Computed values

1. amorphous Si3N4 with 4.3 NH2 and 4.3 NH per nm², carrying the product of RuCpEt(CO)2 → RuC9H10O2* (with new covalent bonds), reaction Ru(C5H5)Et(CO)2* + H2 → RuHEt(CO)2* + CpH, 1.16 nm² cell: rev-vdW-DF2//r2SCAN+rVV10 (remark: not checked against measurements; its edge-sharing tetrahedra may be unusually reactive; one patch of a glass that a learned potential made; the reference surface relaxed to a lower form; the slab has a lower form) transition-state energy relative to the adsorbed state 1.77 eV, ΔE‡ relative to the separated reactants 1.69 eV, final-state energy with products adsorbed, relative to reactants at infinite separation 1.15 eV, ΔE, separated reactants → separated products 1.87 eV, byproduct desorption energy, E_des 0.73 eV
2. amorphous HfO2 surface bearing 6.7 OH groups per nm², H2O adsorbed on a full inhibitor layer of acetic acid (bound by AcOH + OH* → C2H3O2* + H2O; 6.7 per nm²), 1.19 nm² cell, gas at 10 Pa: transition-state theory on ωB97M-V//r2SCAN+rVV10 (remark: r2SCAN+rVV10 missed its lab check on layers' densities and losses; one patch of a glass that a learned potential made) log10(equilibrium coverage) of the molecularly adsorbed species at 250 °C, as a fraction of sites and with reactions neglected -6.6